Computed values

compound  symmetry  case  method  remark  ionisation energy [eV]  expt.
InAlSb2  R3m  (11-20) surface, 9.0 Å film  PBEsol  -  4.77  -
thortveitite-type indium germanate  -  (110) face, 15.9 Å film  HSE06@PBE  -  8.79  -
ordered Cd0.5Zn0.5O  Pmn2_1, no. 31  (100) face, 6.8 Å film  PBEsol+D3(BJ)  -  5.70  -
PbSnSTe  R3m  (11-20) surface, 8.8 Å film  PBE  -  4.55  -
indium(I) bromide (InBr)  Cmcm, no. 63  (010) face, 12.1 Å film  PBE  -  4.73  -
ordered Si0.5Ge0.5  C2/c, no. 15  (110) face, 9.9 Å film, hydrogen-capped  AM05  -  4.61  -
lithium thioindate (LiInS2)  -  (11-20) slab, about 8 Å thick (on the ordered crystal's own axes)  r2SCAN  -  6.69  -
thallium(I) oxide (Tl2O)  R-3m, no. 166  isolated sheet, 4 layers  r²SCAN+rVV10  -  4.92  -
HgK2O2  I4/mmm, no. 139  (100) face, 7.8 Å film  PBEsol  -  2.85  -
ordered InTe0.5S0.5  Pmn2_1, no. 31  (100) face, 4.2 Å film  r²SCAN+rVV10  -  5.51  -
ordered GaTe0.5Se0.5  R3m, no. 160  isolated sheet, 3 layers  PBE+D3(BJ)  doubtful  5.40  -
silicon (Si)  -  (111) face, 12.6 Å film, hydrogen-capped  LDA  -  4.86  -
GeP  -  As substituting for Ge (site 3 of 3) in a sheet, 1 in 18  PBE+D3  -  4.48  -
sodium yttrium fluoride (NaYF4)  -  (11-20) slab, about 8 Å thick ({110} on the underlying cubic axes), with Sc for the outermost Y  PBEsol  -  8.15  -
CuPt-ordered Ga2PAs  R3m  (11-20) surface, 7.8 Å film  PBEsol  -  5.15  -
3R-molybdenum ditelluride  -  isolated sheet, 2 layers  LDA  doubtful  5.00  MoTe2 (P63/mmc): ionisation energy 4.9 eV ((0001) face, photoemission)
ordered Mg0.5Cd0.5S  -  (11-20) slab, about 8 Å thick ({110} on the underlying cubic axes)  HSE06@PBE  -  6.98  -
B2Te5  I4/m, no. 87  (100) face, 11.5 Å film  r2SCAN  -  5.28  -
SSeSn  P6_3mc, no. 186  isolated sheet, 1 layer  MS2  doubtful  6.58  -
Ge2SSe3Sn2  Pm, no. 6  isolated sheet, 1 layer  LDA  doubtful  4.28  -
beta-copper(I) tetraiodomercurate(II)  I-42m, no. 121  (101) face, 16.7 Å film  LDA  -  5.50  -
magnesium alanate (MgAl2H8)  -  isolated sheet  PBE+D3(BJ)  -  7.82  -
MoSTe  -  isolated sheet  revPBE  doubtful  4.32  -
α-calcium hydride  -  (010) face, 5.4 Å film  PBE  -  4.53  -